| compound | space group | theory | computed band gap [eV] |
|---|---|---|---|
| CdGe$_{2}$Cl$_{6}$ | C2/m, no. 12 | DFT-LDA | 2.9 |